Calculated properties

At the PBE level, monoclinic Mg5CuO6 (P2/m) shows a calculated bandgap energy of 0.00 eV.